Q: What does DFT-PBEsol give for the band of the rock of CH3 bonded to Si (the highest in wavenumber of 3 such; 3 modes per cell) at the reacting site after the step SiMe3(NMe2) → SiMe3* + NMe2* on Ag(111) (clean) (cell covering 1.2 square nanometres) (remark: not checked against measurements; the product may have lower forms)?
A: The infrared intensity per cell for polarization perpendicular to the surface is 60 km/mol.

Task: estimate the rev-vdW-DF2 result for the band of the bend of NH bonded to two Si (3 modes per cell) at the reacting site before the step N-H* + HfCl4 → N-HfCl3* + HCl on β-Si$_{3}$N$_{4}$(0001) functionalized with NH$_{2}$ at 6.0/nm² and NH at 6.0/nm² (cell covering 1.5 square nanometres) (remark: not checked against measurements).
Answer: infrared intensity per cell for polarization perpendicular to the surface 32 km/mol

Task: estimate the DFT-PBEsol result for the band of the O-H stretch of weakly hydrogen-bonded OH bonded to Si (the 2nd highest in wavenumber of 3 such; one mode per cell) at the reacting site after the step Hf-O-H* + TiCl4 → Hf-O-TiCl3* + HCl (earlier: HfCl4 binds at O-H and loses Cl as HCl, then H2O replaces the grafted group's Cl with OH, releasing HCl (three times)) on low-cristobalite SiO$_{2}$(101) (single-silanol coverage: 4.9 nm⁻²) (cell covering 1.6 square nanometres) (remark: not checked against measurements; the product may have lower forms).
Answer: infrared intensity per cell for polarization perpendicular to the surface 150 km/mol

Task: estimate the r²SCAN+rVV10 result for the band of the C-H stretch of CH3 bonded to two Ru (the lower in wavenumber of 2 such; one mode per cell) at the reacting site after the step AlMe3 → AlMe2* + Me* on Ru(0001) (clean) (cell covering 1.0 square nanometres) (remark: not checked against measurements; the product may have lower forms).
Answer: infrared intensity per cell for polarization perpendicular to the surface 0.3 km/mol